Computed values

[RPBE//rev-vdW-DF2] CH2C(O)CHC(C)O* → CH2C(O)CC(C)O* + H* on Mo(321): forward barrier E_a,fwd, referenced to the adsorbed reactant = 1.29 eV
[RPBE//rev-vdW-DF2] SiFCH3* fragmentation step giving CH3* + SiF* on an Ru(0001) slab: forward barrier E_a,fwd, referenced to the adsorbed reactant = 0.44 eV
[RPBE//rev-vdW-DF2] dissociation of Ir(acac)(CO)2* into Ir(CO)2* and acac* on the Ir(111) surface, acac: acetylacetonate (remark: a much lower path may exist; DFT didn't follow the whole path): forward barrier E_a,fwd, referenced to the adsorbed reactant = 1.47 eV, saddle-point energy with respect to the gaseous reactant = 0.50 eV
[optB88-vdW//rev-vdW-DF2] reaction Ti(N(CH3)2)Cl* → Ti(N(CH3)2)* + Cl* on Si-terminated C49-TiSi2(021) (axes a < c < b) (remark: the same calculation in rev-vdW-DF2 missed its lab check): forward barrier E_a,fwd, referenced to the adsorbed reactant = 0.80 eV
[r2SCAN+rVV10//rev-vdW-DF2] N(CH3)3 loss from AlH2(N(CH3)3)* to give AlH2* + N(CH3)3* on rhodium (111) (remark: the same calculation in rev-vdW-DF2 missed its lab check; the slab's lower magnetic state isn't used): forward barrier E_a,fwd, referenced to the adsorbed reactant = 1.37 eV